The (0 1 0) facet of Au5Ta (space group Amm2) (4.2 Å film) was studied in PET-OMAD-S (machine-learned potential), where its γ_surf equals 1.46 J/m².
Within r²SCAN+rVV10, InBiSb2Ga2Te9 (space group Cm) (remark: doubtful: it includes the strain energy of another functional's geometry) is found to have an enthalpy of mixing ΔH_mix from the C2/m end members Bi2Sb2Ga2Te9 and In2Sb2Ga2Te9 of 15.30 meV atom⁻¹.
Within PET-OMat-S (machine-learned potential), PbRhZrLi (space group F-43m) is found to have an incompressibility of 112 GPa.
A neutral Ti-on-Ru antisite (next to 8 Ru and 4 Ti) in TiNbRu6 (space group P4/mmm) (32-atom cell, from the pure elements) was studied in MS1 (remark: doubtful: it includes the strain energy of another functional's geometry), where its ΔEf equals -0.75 eV.
A substitutional K impurity at the Rb site in CuRbCs4O2Se (space group P4/mmm) (1 in 4) was studied in r²SCAN, where its calculated widest band gap in the vicinity of the Fermi level equals 1.042 eV and its calculated energy separation between the highest filled and lowest empty states equals 1.042 eV.
The (10-11) facet of AgRu2Y4 (space group R-3m) (8.2 Å film) was studied in r²SCAN+SOC, where its mean density of states in a window of roughly ±0.2 eV centred on EF equals 0.768 states/eV per atom.
Ga2Ru3Fe (space group Amm2) was studied in HSE06 (remark: doubtful: it includes the strain energy of another functional's geometry), where its enthalpy of mixing ΔH_mix from the Cmcm end members Fe2Ga and Ru2Ga equals -120.2 meV atom⁻¹.
Within WC, a sheet of Mo2HfO8 is found to have a valence band maximum below the vacuum level of 8.80 eV.